| crystal | system | theory | remark | result |
|---|---|---|---|---|
| reaction MoCp(CO)2(NO)* → MoCp(CO)2* + NO* on Mo(110) precovered with 9.1 CO per nm² | surface cell area 1.75 nm² | harmonic transition-state theory on RPBE//rev-vdW-DF2 | an adsorbed state may be short-lived; the barrier may be too high, as the path starts above the reactants' lowest state; the saddle has no imaginary mode on a rigid slab; a lower path, on which other bonds change too, may exist; may be too fast, as any rise to the separated fragments isn't counted | log10 of the rate constant of the forward reaction in s⁻¹ at 200 °C -6.0; log10 of the rate constant of the forward reaction in s⁻¹ at 300 °C -2.5; log10 of the rate constant of the forward reaction in s⁻¹ at 400 °C -0.1 |
| dissociation of adsorbed HCOOH to adsorbed COOH and H on Ru(0001) with 2.5 preadsorbed acetylacetonate ligands per nm² | 1.59 nm² cell, acac: acetylacetonate | harmonic transition-state theory on RPBE//rev-vdW-DF2 | the saddle is mainly another motion than the bond's breaking; the reactant is unbound in this method, so this means little | log10 of the rate constant of the forward reaction in s⁻¹ at 200 °C 13.0; log10 of the rate constant of the forward reaction in s⁻¹ at 300 °C 13.1; log10 of the rate constant of the forward reaction in s⁻¹ at 400 °C 13.1 |
| elementary step N2O* → NO* + N* on the Rh(111) surface precovered by 2.5 Me-amd nm⁻² | 1.57 nm² cell, Me-amd: N,N'-dimethylacetamidinate | harmonic transition-state theory on optB88-vdW//rev-vdW-DF2 | the same calculation in rev-vdW-DF2 missed its lab check on clean surfaces' barriers | log10 of the rate constant of the forward reaction in s⁻¹ at 200 °C 9.5; log10 of the rate constant of the forward reaction in s⁻¹ at 300 °C 10.0; log10 of the rate constant of the forward reaction in s⁻¹ at 400 °C 10.4; 300 °C reverse rate constant per site at unit coverages, log10(k/s⁻¹) -4.6; log10 of the reactive sticking probability at 300 °C, assuming no blocking by the layer 0.0 |
| O2* → 2 O* on Cp-precovered Ir(111) (1.2 Cp/nm²) | surface cell area 1.61 nm² | harmonic transition-state theory on rev-vdW-DF2 | this method missed its lab check on clean surfaces' barriers | log10 of the rate constant of the forward reaction in s⁻¹ at 200 °C 12.1; log10 of the rate constant of the forward reaction in s⁻¹ at 300 °C 12.3; log10 of the rate constant of the forward reaction in s⁻¹ at 400 °C 12.4; 300 °C reverse rate constant per site at unit coverages, log10(k/s⁻¹) -7.4 |
| reaction tmeda* → CH3N(CH2)CH2CH2N(CH3)CH3* + H* on Al-terminated NiAl(100) | tmeda: tetramethylethylenediamine | harmonic transition-state theory on rev-vdW-DF2 | this method missed its lab check on barriers | log10 of the rate constant of the forward reaction in s⁻¹ at 200 °C 2.1; log10 of the rate constant of the forward reaction in s⁻¹ at 300 °C 4.0; log10 of the rate constant of the forward reaction in s⁻¹ at 400 °C 5.4; 300 °C reverse rate constant per site at unit coverages, log10(k/s⁻¹) -2.9; log10 of the probability of reaction per surface impingement from the gas at 300 °C -0.9 |